DFT results

With HSE06, with the vacuum from r2SCAN+rVV10, we obtain for the (001) surface plane of tetragonal VO(AsO4) (P4/n, no. 85) a hybrid-functional (HSE06) electron affinity at the most stable facet of 5.43 eV.